Compound; Space group; Theory; Result; observed
cubic baria; I-43d; r²SCAN; high-frequency dielectric constant ε∞ (r2SCAN) 3.71; BaO (Fm-3m): electronic permittivity 3.9 (from n squared)
trigonal Al2Cr3Ge; P-3m1; r²SCAN; total magnetic moment per atom 0.0 μB per atom; -
monoclinic copper monoxide; P2_1/c; r2SCAN+U; formation energy per atom -0.8 eV atom⁻¹; CuO (C2/c): formation enthalpy -0.803 eV/atom (298 K, rounded value given as exercise data)
orthorhombic Mg3CuSbF5; Amm2; r2SCAN+rVV10; V/N 15 Å³ per atom; -
monoclinic Al2NbTi2; C2/m; r²SCAN; "density 4.87 g/cm³; E_hull (compound itself excluded from the hull) 40 meV per atom"; -
orthorhombic CuPdMo2; Pmma; r²SCAN; "density 10.32 g/cm³; E_hull (compound itself excluded from the hull) 28 meV per atom; cohesive energy per atom 4.85 eV atom⁻¹; D(EF) 0.50 per eV per atom"; -
orthorhombic SnSc2Ge; Imma; r²SCAN; formation energy per atom -0.7 eV atom⁻¹; -
monoclinic FeMnB(101); C2/m; r²SCAN; vacuum work function 4.0 eV; -